Simulation summary

We ran G0W0 from r²SCAN on O2Si (R-3m, No. 166) (gap: G0W0) and found that its calculated smallest direct gap from G₀W₀, neglecting the electron–hole interaction is 9.17 eV.